Computed values

With r2SCAN+U, we obtain for MnSeO4 [Pnma] a square root of the a-axis mean-square displacement of O at 298 K of 0.112 Å, a r.m.s. amplitude of vibration of oxygen parallel to the b axis at 298 K of 0.108 Å and a √⟨u_c²⟩ of O at 298 K of 0.115 Å.
With r2SCAN+rVV10, we obtain for LaYS3 [Pnma] a square root of the a-axis mean-square displacement of La at 298 K of 0.086 Å, a r.m.s. amplitude of vibration of lanthanum parallel to the b axis at 298 K of 0.129 Å, a √⟨u_c²⟩ of La at 298 K of 0.107 Å, a square root of the a-axis mean-square displacement of Y at 298 K of 0.085 Å, a r.m.s. amplitude of vibration of yttrium parallel to the b axis at 298 K of 0.091 Å and a √⟨u_c²⟩ of Y at 298 K of 0.096 Å.
Calculations on ordered Sn₀.₂₅Ge₀.₇₅O₂ [Immm, #71] with r²SCAN yield a square root of the a-axis mean-square displacement of Sn at 298 K of 0.043 Å, a r.m.s. amplitude of vibration of tin parallel to the b axis at 298 K of 0.058 Å, a √⟨u_c²⟩ of Sn at 298 K of 0.051 Å, a square root of the a-axis mean-square displacement of Ge at 298 K of 0.047 Å, a r.m.s. amplitude of vibration of germanium parallel to the b axis at 298 K of 0.052 Å and a √⟨u_c²⟩ of Ge at 298 K of 0.061 Å.
With r²SCAN, we obtain for LaIrO₃ [Pnma, #62] a square root of the a-axis mean-square displacement of La at 298 K of 0.073 Å, a r.m.s. amplitude of vibration of lanthanum parallel to the b axis at 298 K of 0.074 Å, a √⟨u_c²⟩ of La at 298 K of 0.077 Å, a square root of the a-axis mean-square displacement of Ir at 298 K of 0.057 Å, a r.m.s. amplitude of vibration of iridium parallel to the b axis at 298 K of 0.057 Å and a √⟨u_c²⟩ of Ir at 298 K of 0.061 Å.
With r2SCAN+rVV10, we obtain for Ba₃YInS₆ [R3̄c, #167] a √⟨u_c²⟩ of Ba at 298 K of 0.099 Å, an rms vibrational amplitude of barium in a direction perpendicular to c at 298 K of 0.097 Å, a √⟨u_c²⟩ of Y at 298 K of 0.079 Å, an rms vibrational amplitude of yttrium in a direction perpendicular to c at 298 K of 0.091 Å, a √⟨u_c²⟩ of In at 298 K of 0.078 Å and an rms vibrational amplitude of indium in a direction perpendicular to c at 298 K of 0.091 Å.
With r2SCAN+rVV10, we obtain for TmOI (thulium oxyiodide) [P4/nmm, #129] a √⟨u_c²⟩ of Tm at 298 K of 0.093 Å, an rms vibrational amplitude of thulium in a direction perpendicular to c at 298 K of 0.070 Å, a √⟨u_c²⟩ of O at 298 K of 0.101 Å, an rms vibrational amplitude of oxygen in a direction perpendicular to c at 298 K of 0.072 Å, a √⟨u_c²⟩ of I at 298 K of 0.105 Å and an rms vibrational amplitude of iodine in a direction perpendicular to c at 298 K of 0.118 Å.
Calculations on La₂YInO₆ [P2₁/c, #14] with r²SCAN yield a square root of the a-axis mean-square displacement of La at 298 K of 0.077 Å, a r.m.s. amplitude of vibration of lanthanum parallel to the b axis at 298 K of 0.073 Å, a √⟨u_c²⟩ of La at 298 K of 0.082 Å, a square root of the a-axis mean-square displacement of Y at 298 K of 0.067 Å, a r.m.s. amplitude of vibration of yttrium parallel to the b axis at 298 K of 0.065 Å and a √⟨u_c²⟩ of Y at 298 K of 0.069 Å.
Calculations on Hf₂ZrS₆ [C2/m, #12] with r2SCAN+rVV10 yield a square root of the a-axis mean-square displacement of Hf at 298 K of 0.115 Å, a r.m.s. amplitude of vibration of hafnium parallel to the b axis at 298 K of 0.078 Å, a √⟨u_c²⟩ of Hf at 298 K of 0.117 Å, a square root of the a-axis mean-square displacement of Zr at 298 K of 0.127 Å, a r.m.s. amplitude of vibration of zirconium parallel to the b axis at 298 K of 0.079 Å and a √⟨u_c²⟩ of Zr at 298 K of 0.128 Å.
With r2SCAN+rVV10, we obtain for KTl₄I₅ [Immm, #71] a square root of the a-axis mean-square displacement of K at 298 K of 0.179 Å, a r.m.s. amplitude of vibration of potassium parallel to the b axis at 298 K of 0.193 Å, a √⟨u_c²⟩ of K at 298 K of 0.189 Å, a square root of the a-axis mean-square displacement of Tl at 298 K of 0.191 Å, a r.m.s. amplitude of vibration of thallium parallel to the b axis at 298 K of 0.200 Å and a √⟨u_c²⟩ of Tl at 298 K of 0.192 Å.
Calculations on BiInIrO₆ [P3̄1c, #163] with r²SCAN yield a √⟨u_c²⟩ of O at 298 K of 0.107 Å and an rms vibrational amplitude of oxygen in a direction perpendicular to c at 298 K of 0.092 Å.
With r2SCAN+rVV10, we obtain for PrIn2Cl5 [Pnma] a square root of the a-axis mean-square displacement of Cl at 298 K of 0.160 Å, a r.m.s. amplitude of vibration of chlorine parallel to the b axis at 298 K of 0.152 Å and a √⟨u_c²⟩ of Cl at 298 K of 0.149 Å.
Calculations on ordered Sn₀.₅Ge₀.₅O₂ [Cmmm, #65] with r²SCAN yield a square root of the a-axis mean-square displacement of Sn at 298 K of 0.056 Å, a r.m.s. amplitude of vibration of tin parallel to the b axis at 298 K of 0.056 Å, a √⟨u_c²⟩ of Sn at 298 K of 0.044 Å, a square root of the a-axis mean-square displacement of Ge at 298 K of 0.050 Å, a r.m.s. amplitude of vibration of germanium parallel to the b axis at 298 K of 0.060 Å and a √⟨u_c²⟩ of Ge at 298 K of 0.051 Å.
With r²SCAN, we obtain for wolframite-type scandium niobate [P2/c, #13] a square root of the a-axis mean-square displacement of O at 298 K of 0.078 Å, a r.m.s. amplitude of vibration of oxygen parallel to the b axis at 298 K of 0.079 Å and a √⟨u_c²⟩ of O at 298 K of 0.078 Å.
With r²SCAN, we obtain for CaMoO₄ (calcium molybdate) [I4₁/amd, #141] a √⟨u_c²⟩ of Ca at 298 K of 0.089 Å, an rms vibrational amplitude of calcium in a direction perpendicular to c at 298 K of 0.095 Å, a √⟨u_c²⟩ of Mo at 298 K of 0.076 Å, an rms vibrational amplitude of molybdenum in a direction perpendicular to c at 298 K of 0.087 Å, a √⟨u_c²⟩ of O at 298 K of 0.118 Å and an rms vibrational amplitude of oxygen in a direction perpendicular to c at 298 K of 0.126 Å.
With r²SCAN, we obtain for MgSiO3 post-perovskite [Cmcm] a square root of the a-axis mean-square displacement of Mg at 298 K of 0.062 Å, a r.m.s. amplitude of vibration of magnesium parallel to the b axis at 298 K of 0.067 Å, a √⟨u_c²⟩ of Mg at 298 K of 0.100 Å, a square root of the a-axis mean-square displacement of Si at 298 K of 0.049 Å, a r.m.s. amplitude of vibration of silicon parallel to the b axis at 298 K of 0.052 Å and a √⟨u_c²⟩ of Si at 298 K of 0.051 Å.
Calculations on Ba₂PN₃ [P1̄, #2] with r²SCAN yield a square root of the a-axis mean-square displacement of Ba at 298 K of 0.104 Å, a r.m.s. amplitude of vibration of barium parallel to the b axis at 298 K of 0.096 Å, a √⟨u_c²⟩ of Ba at 298 K of 0.095 Å, a square root of the a-axis mean-square displacement of P at 298 K of 0.080 Å, a r.m.s. amplitude of vibration of phosphorus parallel to the b axis at 298 K of 0.079 Å and a √⟨u_c²⟩ of P at 298 K of 0.070 Å.
Calculations on Ag₂GaAlS₄ [I4̄, #82] with r²SCAN yield a √⟨u_c²⟩ of Ag at 298 K of 0.176 Å, an rms vibrational amplitude of silver in a direction perpendicular to c at 298 K of 0.160 Å, a √⟨u_c²⟩ of Ga at 298 K of 0.104 Å, an rms vibrational amplitude of gallium in a direction perpendicular to c at 298 K of 0.103 Å, a √⟨u_c²⟩ of Al at 298 K of 0.102 Å and an rms vibrational amplitude of aluminum in a direction perpendicular to c at 298 K of 0.101 Å.
With r2SCAN+rVV10, we obtain for Y2SnSe4 [C2/m] a square root of the a-axis mean-square displacement of Y at 298 K of 0.128 Å, a r.m.s. amplitude of vibration of yttrium parallel to the b axis at 298 K of 0.095 Å, a √⟨u_c²⟩ of Y at 298 K of 0.093 Å, a square root of the a-axis mean-square displacement of Sn at 298 K of 0.148 Å, a r.m.s. amplitude of vibration of tin parallel to the b axis at 298 K of 0.137 Å and a √⟨u_c²⟩ of Sn at 298 K of 0.143 Å.
Calculations on TbAsSe [Pnma, #62] with r²SCAN yield a square root of the a-axis mean-square displacement of Tb at 298 K of 0.083 Å, a r.m.s. amplitude of vibration of terbium parallel to the b axis at 298 K of 0.071 Å, a √⟨u_c²⟩ of Tb at 298 K of 0.072 Å, a square root of the a-axis mean-square displacement of As at 298 K of 0.085 Å, a r.m.s. amplitude of vibration of arsenic parallel to the b axis at 298 K of 0.084 Å and a √⟨u_c²⟩ of As at 298 K of 0.082 Å.
With r²SCAN, we obtain for TiCrP [P6̄2m, #189] a √⟨u_c²⟩ of Ti at 298 K of 0.059 Å, an rms vibrational amplitude of titanium in a direction perpendicular to c at 298 K of 0.063 Å, a √⟨u_c²⟩ of Cr at 298 K of 0.062 Å, an rms vibrational amplitude of chromium in a direction perpendicular to c at 298 K of 0.052 Å, a √⟨u_c²⟩ of P at 298 K of 0.057 Å and an rms vibrational amplitude of phosphorus in a direction perpendicular to c at 298 K of 0.059 Å.
Calculations on Ti2VC2 [C2/m] with r²SCAN yield a square root of the a-axis mean-square displacement of C at 298 K of 0.059 Å, a r.m.s. amplitude of vibration of carbon parallel to the b axis at 298 K of 0.060 Å and a √⟨u_c²⟩ of C at 298 K of 0.060 Å.
Calculations on LaOI [P4/nmm] with r2SCAN+rVV10 yield a √⟨u_c²⟩ of La at 298 K of 0.103 Å, an rms vibrational amplitude of lanthanum in a direction perpendicular to c at 298 K of 0.075 Å, a √⟨u_c²⟩ of O at 298 K of 0.112 Å, an rms vibrational amplitude of oxygen in a direction perpendicular to c at 298 K of 0.083 Å, a √⟨u_c²⟩ of I at 298 K of 0.114 Å and an rms vibrational amplitude of iodine in a direction perpendicular to c at 298 K of 0.112 Å.
With r2SCAN+rVV10, we obtain for AgIn₅S₈ [P4̄2m, #111] a √⟨u_c²⟩ of Ag at 298 K of 0.186 Å, an rms vibrational amplitude of silver in a direction perpendicular to c at 298 K of 0.191 Å, a √⟨u_c²⟩ of In at 298 K of 0.127 Å, an rms vibrational amplitude of indium in a direction perpendicular to c at 298 K of 0.115 Å, a √⟨u_c²⟩ of S at 298 K of 0.121 Å and an rms vibrational amplitude of sulfur in a direction perpendicular to c at 298 K of 0.125 Å.
With r2SCAN+U, we obtain for CaFeTeO₆ [P312, #149] (remark: Force constants that were fitted to randomly displaced supercells do give a clearly imaginary mode, which these waves may have missed) a √⟨u_c²⟩ of Ca at 298 K of 0.079 Å, an rms vibrational amplitude of calcium in a direction perpendicular to c at 298 K of 0.092 Å, a √⟨u_c²⟩ of Fe at 298 K of 0.085 Å, an rms vibrational amplitude of iron in a direction perpendicular to c at 298 K of 0.066 Å, a √⟨u_c²⟩ of Te at 298 K of 0.078 Å and an rms vibrational amplitude of tellurium in a direction perpendicular to c at 298 K of 0.062 Å.